Pt3PdCoNiSi3Ge3 in Pm, 1 + 1 superlattice by r2SCAN meta-GGA => volume per atom 14 Å3/atom
CsKCAs2 in C2/m, 2 + 2 superlattice by AM05 => calculated E_gap 1.3 eV
Sr4CaCdN2Bi2 in #123, 1 + 1 superlattice by SCAN (remark: doubtful: it includes the strain energy of another functional's geometry) => heat of formation -0.9 eV/atom
Ni4CuAgPb2 in #11, 2 + 2 superlattice by r2SCAN meta-GGA => average distance from Cu to its 12 nearest neighbors 2.726 Å, average distance from Ag to its 12 nearest neighbors 2.835 Å